{"formula": "W2IrRh3Al2", "sg": "I4mm, tetragonal", "xc": "PBEsol", "bulk modulus B [GPa]": 271}
{"formula": "Mg2PtPd", "sg": "Cmmm, orthorhombic", "xc": "PBEsol", "bulk modulus B [GPa]": 121}
{"formula": "TiMoAlC", "sg": "P63mc, hexagonal", "xc": "PET-OMAD-S (machine-learned potential)", "bulk modulus B [GPa]": 160}
{"formula": "V5Ru6Zn", "sg": "Cmmm", "xc": "PET-MAD-S 1.6 (machine-learned potential)", "bulk modulus B [GPa]": 199}
{"formula": "ZrPt2S2Se4", "sg": "Cm", "xc": "PET-MAD-S 1.6+D3(BJ) (machine-learned potential)", "bulk modulus B [GPa]": 36}
{"formula": "ScPt2Si", "sg": "Cmcm, orthorhombic", "xc": "HSE06", "bulk modulus B [GPa]": 190}
{"formula": "Sr3CaMgIn3", "sg": "R3m, rhombohedral", "xc": "PET-OMat-S (machine-learned potential)", "bulk modulus B [GPa]": 27}
{"formula": "ZrIrGe", "sg": "Pnma, orthorhombic", "xc": "r2SCAN", "bulk modulus B [GPa]": 200}
{"formula": "ZrAu4", "sg": "I4/mmm", "xc": "PBEsol", "remark": "doubtful: a reported test of magnetic order or of stability may not show what is said of it", "bulk modulus B [GPa]": 164}
{"formula": "CoNi2RuCu3", "sg": "Imm2, orthorhombic", "xc": "PET-OMat-S (machine-learned potential)", "bulk modulus B [GPa]": 178}
{"formula": "MgTi2C", "sg": "R3m, rhombohedral", "xc": "PBEsol", "bulk modulus B [GPa]": 101}
{"formula": "Mn4Rh4CoIr3Si4", "sg": "P-43m, cubic", "xc": "PET-OMat-S (machine-learned potential)", "bulk modulus B [GPa]": 210}
{"formula": "RbCdInI5Br", "sg": "P1, triclinic", "xc": "r2SCAN", "bulk modulus B [GPa]": 12}
{"formula": "Ag2SbS3", "sg": "Imm2, orthorhombic", "xc": "PET-MAD-S 1.6 (machine-learned potential)", "bulk modulus B [GPa]": 44}
{"formula": "Ba2Y2LiCuSe6", "sg": "Pm", "xc": "PET-OMAD-S (machine-learned potential)", "bulk modulus B [GPa]": 44}
{"formula": "Ag4CuPd5", "sg": "Amm2, orthorhombic", "xc": "EAM (force field)", "bulk modulus B [GPa]": 146}
{"formula": "Ba2Mg2SiGe", "sg": "Pmc21, orthorhombic", "xc": "r2SCAN", "bulk modulus B [GPa]": 34}
{"formula": "Ru2Pd2SbAs", "sg": "P-4m2, tetragonal", "xc": "PET-OMAD-S (machine-learned potential)", "bulk modulus B [GPa]": 175}
{"formula": "Nb6Ag3Hg", "sg": "Amm2", "xc": "PET-MAD-S 1.6 (machine-learned potential)", "bulk modulus B [GPa]": 142}
{"formula": "TiTa2NbC4", "sg": "P4mm", "xc": "PBEsol", "bulk modulus B [GPa]": 319}
{"formula": "ZrHf2S", "sg": "Cmcm", "xc": "HSE06", "bulk modulus B [GPa]": 132}
{"formula": "Al8N2P4SbAs", "sg": "Fmm2, orthorhombic", "xc": "PET-OMAD-S (machine-learned potential)", "bulk modulus B [GPa]": 90}
{"formula": "delafossite copper indium oxide", "sg": "R-3m, rhombohedral", "xc": "HSE06", "bulk modulus B [GPa]": 139}
{"formula": "IrGaO4", "sg": "I41md, tetragonal", "xc": "MACE-MPA-0 (machine-learned potential)", "bulk modulus B [GPa]": 189}